Computed values

1. anti-ThCr2Si2-type La2BiO2: r2SCAN+rVV10 density 7.39 g/cm³, energy above competing phases -104 meV/atom, cohesive energy 6.30 eV/atom, states at Fermi level 0.15 per eV per atom
2. (110)-oriented LuSb15Br48 surface (space group Cm): r2SCAN+rVV10 surface energy 0.17 J/m²
3. Sr6Ru3O14 (space group P3): r2SCAN (remark: the magnetic order is undecided) net moment 0.00 μB per atom
4. (001)-oriented HfNb4C4 surface (space group I4/m): r2SCAN surface energy 1.80 J/m²
5. Mg3Nb6O11 (space group P-3m1): the RPA on the rivals' mixture (on r2SCAN's orbitals) energy above the rivals' mixture by the RPA -19 meV per atom
6. half-Heusler YNiSb: r2SCANh computed band gap 0.68 eV
7. HgTi6N4 (space group Cmcm): r2SCAN+rVV10 volume 11.7 Å³ per atom
8. Ti2SnO6 (space group P42/mnm): HSE06 computed least direct gap 3.32 eV, computed band gap with spin-orbit coupling 3.32 eV, density 5.27 g/cm³, energy above competing phases 50 meV/atom
9. Sr2MgTeO6 (space group C2/m): HSE06 (remark: without LO-TO splitting) top optical phonon 787 cm⁻¹
10. defect chalcopyrite magnesium gallium selenide: r2SCAN density 4.44 g/cm³, energy above competing phases -15 meV/atom, cohesive energy 3.44 eV/atom
11. Y5Bi4Te (space group I4/m): r2SCAN+rVV10 net moment 0.00 μB per atom
12. Sr2PbO4 (space group Pbam): a fit to the RPA's screening (on r2SCAN's bands) inverse range of the screening 1.36 Å⁻¹
13. (11-24)-oriented TaVB4 surface (space group P6/mmm): r2SCAN+rVV10 surface energy 2.47 J/m²
14. CsSmW2O8 (space group C2/c), (001) surface: r2SCAN surface energy 0.63 J/m²
15. (20-21)-oriented Ti4SiN2 surface (space group P63/mmc): r2SCAN surface energy 1.88 J/m²
16. Zr3Al2N (space group P4132): r2SCAN density 5.64 g/cm³, energy above competing phases 55 meV/atom, cohesive energy 5.81 eV/atom, states at Fermi level 0.45 per eV per atom